PBE run on WReS3Te (P3m1) (remark: doubtful: it includes the strain energy of another functional's geometry) finished: formation energy per atom = -0.31 eV atom⁻¹
SevenNet-l3i5 (machine-learned potential) run on PdNi (P3̄m1, No. 164) finished: formation energy per atom = 0.08 eV atom⁻¹
rSCAN run on CsVI₃ (P6₃/mmc, No. 194), moments aligned ferromagnetically (remark: doubtful: it includes the strain energy of another functional's geometry) finished: formation energy per atom = -1.36 eV atom⁻¹
r2SCAN run on Cd3SeTe2 (Imm2) (remark: doubtful: it includes the strain energy of another functional's geometry) finished: formation energy per atom = -0.62 eV atom⁻¹
PBEsol run on ordered Ge₀.₅Si₀.₅O₂ (P6₃mc, No. 186) finished: formation energy per atom = -2.18 eV atom⁻¹
TPSS run on Y₂GeSiO₇ (Pm, No. 6) (remark: doubtful: it includes the strain energy of another functional's geometry) finished: formation energy per atom = -2.98 eV atom⁻¹
PBEsol run on Zr₄Mo₂BN (P3̄m1, No. 164) (remark: doubtful: it includes the strain energy of another functional's geometry) finished: formation energy per atom = -0.41 eV atom⁻¹
r2SCAN run on Tl₂InSbS₄ (P4̄2c, No. 112) (remark: doubtful: it includes the strain energy of another functional's geometry) finished: formation energy per atom = -0.32 eV atom⁻¹
MACE-MPA-0 (machine-learned potential) run on VW₄GeSi₉ (I4mm, No. 107) finished: formation energy per atom = -0.33 eV atom⁻¹
r2SCAN+rVV10 run on In5P2As3 (R3m) (remark: doubtful: it includes the strain energy of another functional's geometry) finished: formation energy per atom = -0.34 eV atom⁻¹
PBE run on PtPdCo₂Si₄ (Pm, No. 6) finished: formation energy per atom = -0.55 eV atom⁻¹
PBE+U run on CoAl₄O₇ (C2/c, No. 15) finished: formation energy per atom = -3.05 eV atom⁻¹
LDA run on Ag₂HgIn₂S₅ (P3m1, No. 156) (remark: doubtful: it includes the strain energy of another functional's geometry) finished: formation energy per atom = -0.23 eV atom⁻¹
revPBE run on TaW₃ (Pm3̄n, No. 223) finished: formation energy per atom = 0.11 eV atom⁻¹
PBEsol run on CoCu₂Al₃ (Fmm2, No. 42) finished: formation energy per atom = -0.11 eV atom⁻¹
PBEsol run on Ba₂ZrPbO₆ (P4/mmm, No. 123) finished: formation energy per atom = -2.61 eV atom⁻¹
LDA run on KGeAsCl₂ (P6̄m2, No. 187) (remark: doubtful: it includes the strain energy of another functional's geometry) finished: formation energy per atom = -0.78 eV atom⁻¹
PBE run on Ga₃P₂Sb (P3m1, No. 156) finished: formation energy per atom = -0.26 eV atom⁻¹
r2SCAN+rVV10 run on Co₄Ni₃Cu (Pmmm, No. 47) (remark: doubtful: it includes the strain energy of another functional's geometry) finished: formation energy per atom = 0.05 eV atom⁻¹
r2SCAN run on LiTaO3 (Cmcm) (remark: doubtful: it includes the strain energy of another functional's geometry) finished: formation energy per atom = -2.77 eV atom⁻¹ [experimental value: LiTaO3 (hexagonal, R3c): formation enthalpy -1419.2 kJ/mol (298 K)]
PET-OMat-S (machine-learned potential) run on AgTaNbMo₃ (Cmm2, No. 35) finished: formation energy per atom = 0.12 eV atom⁻¹
PBE run on ZrMn6Sn6 (P6/mmm) finished: formation energy per atom = -0.09 eV atom⁻¹
PBE run on PbAl₂ZrO₆ (P3̄m1, No. 164) finished: formation energy per atom = -2.52 eV atom⁻¹
r2SCAN run on cubic BaTiO3 (Pm-3m), started as Pm-3m finished: formation energy per atom = -3.40 eV atom⁻¹ [experimental value: BaTiO3 (P4mm): formation enthalpy -1659.8 kJ/mol (298 K)]
r2SCAN+rVV10 run on HfWO₅ (I4mm, No. 107) (remark: doubtful: it includes the strain energy of another functional's geometry) finished: formation energy per atom = -2.75 eV atom⁻¹
LDA run on B₄N₃As (Imm2, No. 44) (remark: doubtful: it includes the strain energy of another functional's geometry) finished: formation energy per atom = -0.56 eV atom⁻¹
PBEsol run on LiNbO₃ (R3̄c, No. 167) finished: formation energy per atom = -2.30 eV atom⁻¹ [experimental value: LiNbO3 (hexagonal, R3c): formation enthalpy -1365.2 kJ/mol (298 K)]
PBE+U run on NaTlNi₂O₃ (P2₁2₁2₁, No. 19) finished: formation energy per atom = -1.05 eV atom⁻¹
PBEsol run on Ge2PdNiSi4 (Pm) (remark: doubtful: it includes the strain energy of another functional's geometry) finished: formation energy per atom = -0.13 eV atom⁻¹
r2SCAN run on Lu3PbS4 (Pm-3m) finished: formation energy per atom = -1.59 eV atom⁻¹
PBEsol run on C2SiN4 (Pm) finished: formation energy per atom = 0.08 eV atom⁻¹
PBE run on WMoSTe3 (P3m1) (remark: doubtful: it includes the strain energy of another functional's geometry) finished: formation energy per atom = -0.29 eV atom⁻¹